Te (R-3m) | r2SCAN+D4 | density ρ 6.64 g/cm^3 | density of states at the Fermi level 0.541 per eV per atom [measured: Te (hexagonal (trigonal symmetry), P3121): density = 6.24 g/cm³ (298 K)]
MnCo₂Ir₆ (Cmcm, No. 63) | DFT-r2SCAN | largest atomic magnetic moment 3.39 μ_B | magnetization 0.06 T | magnitude of the spin polarization at the Fermi level 13 % | lowest energy among non-FM spin configurations, referenced to FM -35 meV per magnetic atom
HoPdGa₂ (Cmcm, No. 63), (0 1 0)-oriented surface | DFT-r2SCAN | workfunction 3.50 eV
BeAlF₅ (Pnma, No. 62), (2 0 1)-oriented surface | DFT-r2SCAN | surface energy σ 0.81 J/m^2